With hybrid DFT (HSE06), we obtain for tetragonal NiZnYGe2 in #119 a calculated band-gap energy of 0.00 eV.
With r2SCAN+SOC, we obtain for tetragonal Ru3WSi2(101) surface in #123 (11.0 Å thin film) a calculated band-gap energy of 0.00 eV.
With hybrid DFT (HSE06), we obtain for cubic FeFr3F6(110) surface in #225 (6.8 Å thin film) a calculated band-gap energy of 5.34 eV.
Measurements on bulk SrBi2O6 (P-31m) find an optical gap of 2.0 eV (diffuse reflectance). With DFT (r2SCAN), we obtain for the (11-20) surface of SrBi2O6 in P-31m (11.2 Å film) a calculated band-gap energy of 1.24 eV.
With hybrid DFT (HSE06), we obtain for orthorhombic Ga3BP4 in #38 a calculated band-gap energy of 1.52 eV.
With RS-DDH, we obtain for orthorhombic MgAs2 in #33 a calculated band-gap energy of 1.75 eV.
With DFT (LDA), we obtain for monoclinic Sr5N2S2(010) surface in #12 (9.7 Å thin film) a calculated band-gap energy of 0.68 eV.
When Si0.5Ge0.5 (alloy, amorphous) is measured, the optical gap is 1.43 eV (film, hydrogenated a-Si,Ge:H, about 50 at.% Ge, magnetron sputtered, Tauc plot). Calculations on monoclinic ordered Si0.5Ge0.5 in #4 with hybrid DFT (HSE06) yield a calculated band-gap energy of 1.05 eV.
With HISS, we obtain for tetragonal Ga2Rh2Y in #129 a calculated band-gap energy of 0.00 eV.
With hybrid DFT (HSE06), we obtain for monoclinic Al2Hg2AuAg3Sc8 in #8 a calculated band-gap energy of 0.00 eV.
Calculations on monoclinic CdPb2SeTe2(110) surface in #12 (4.2 Å thin film) with HISS yield a calculated band-gap energy of 2.22 eV.
With HISS, we obtain for trigonal NaKTeBr6(11-20) surface in #149 (7.3 Å thin film) a calculated band-gap energy of 3.29 eV.
As measured, ZnIn2Se4 (defect chalcopyrite, I-4) has a band gap of 1.82 eV (photoelectric). Calculations on ZnIn2Se4 in P-42m with hybrid DFT (HSE06) yield a calculated band-gap energy of 1.85 eV.
Calculations on orthorhombic CuNiSc(100) surface in #63 (5.9 Å thin film) with HSEsol yield a calculated band-gap energy of 0.00 eV.
Calculations on monoclinic Ga2Mn2Sc2C(100) surface in #12 (8.7 Å thin film) with DFT (r2SCAN) yield a calculated band-gap energy of 0.00 eV.
With DFT-PBEsol, we obtain for monoclinic ordered Hg0.25Mg0.75Te in #8 a calculated band-gap energy of 0.68 eV.
With rev-vdW-DF2, we obtain for an isolated sheet of rhombohedral ordered Zr0.75Ti0.25Se2 in #166 (2-layer) (remark: doubtful: the gap is so narrow that the bands may be crossed or inverted) a calculated band-gap energy of 0.05 eV.
With HSE03, we obtain for tetragonal Pb2AlHf5(101) surface in #140 (12.3 Å thin film) a calculated band-gap energy of 0.00 eV.
Calculations on ScGe3 in Cmcm with hybrid DFT (HSE06) yield a calculated band-gap energy of 0.00 eV.
With hybrid DFT (HSE06), we obtain for monoclinic IrK2O4(001) surface in #12 (5.8 Å thin film) a calculated band-gap energy of 1.36 eV.
Calculations on tetragonal AgAuSc(110) surface in #107 (5.0 Å thin film) with hybrid DFT (HSE06) yield a calculated band-gap energy of 0.00 eV.
With DFT-PBEsol, we obtain for a (110)-oriented slab of ZnRh (~10 Å thick) a calculated band-gap energy of 0.00 eV.
Calculations on an isolated sheet of monoclinic ordered Hf0.6Ti0.4Se2 in #12 (1 monolayer) with HSE06+D3 yield a calculated band-gap energy of 0.73 eV.
With hybrid DFT (HSE06), we obtain for rock salt SrPo(001) surface (13.5 Å thin film) a calculated band-gap energy of 2.43 eV.
With HSE06+D3(BJ), we obtain for trigonal RhTeBr in #156 a calculated band-gap energy of 1.40 eV.
With hybrid DFT (HSE06), we obtain for Zn2Ge2SbAs3 in C2 a calculated band-gap energy of 0.80 eV.
Calculations on tetragonal NaRbS(100) surface in #129 (4.7 Å thin film) with DFT-PBEsol yield a calculated band-gap energy of 1.50 eV.
Calculations on tetragonal HgP2 in #96 with hybrid DFT (HSE06) yield a calculated band-gap energy of 1.93 eV.
Calculations on Mg6Y2Zr in P6/mmm with hybrid DFT (HSE06) yield a calculated band-gap energy of 0.00 eV.
With hybrid DFT (HSE06), we obtain for orthorhombic PdYMg2(001) surface in #63 (4.1 Å thin film) a calculated band-gap energy of 0.00 eV.
With hybrid DFT (HSE06), we obtain for the (101) surface of TiNb4Mo5 in P4/mmm (12.5 Å film) a calculated band-gap energy of 0.00 eV.
Calculations on monoclinic ordered Ba0.75Sr1.25Bi2O5 in #6 with DFT-PBEsol yield a calculated band-gap energy of 2.28 eV.